Computed values

* InGaZnO4 in a low-density amorphous state at 5.53 g/cm³, Ga atom (with a share of the trapped electrons; neighbours O at 1.88, 1.91 and 1.93 Å; nearest metal In at 2.62 Å; 3.0 Å from the defect) at interstitial H (charge -1; as a hydroxyl; nearest metals Ga at 2.6 Å, Ga at 2.7 Å, Zn at 2.8 Å, In at 2.9 Å and In at 3.0 Å): LAK on r2SCAN geometries (remark: such values missed their lab check; a learned potential made the glass; metals trap two of the electrons, and in HSE06 such forms are almost never as stable as charge +1; includes a lasting rearrangement of the glass) quadrupole coupling C_Q of ⁷¹Ga 26.1 MHz, field-gradient asymmetry η 0.35